First-principles data

formula	system	method	remark	result
wurtzite ZnO doped with 16.7% Mg on the cation sites	(0001) film at +3% biaxial strain, one quasi-random Zn40Mg8O48 cell, lowest unconstrained path found for polarization reversal in 48 formula units	HSE06 on r2SCAN+rVV10 geometries	-	computed electronic band gap (at the transition state) 3.00 eV
Ce-substituted Pca2₁ HfO2, 6.25% of cation sites	(111) film at -1% biaxial strain, one quasi-random Hf30Ce2O64 cell, uniform polarization reversal through the tetragonal structure	HSE06 on r2SCAN+rVV10 geometries	-	computed electronic band gap (at the transition state) 4.27 eV
wurtzite Al0.75Sc0.25N with Mg on 2.08% of the cation sites and O on 2.08% of the anion sites	stress-free, one quasi-random Al35Sc12MgN47O cell, uniform polarization reversal through the layered hexagonal structure	HSE06 on r2SCAN+rVV10 geometries	-	computed electronic band gap (at the transition state) 3.14 eV
sphalerite-type AlN with Ca and V occupying 25% and 12.5% of the cation sublattice, respectively	stress-free, one quasi-random Al30Ca12V6N48 cell	DFT (r2SCAN)	the same calculation in HSE06 missed its lab check	computed electronic band gap (counting any defect levels) 0.84 eV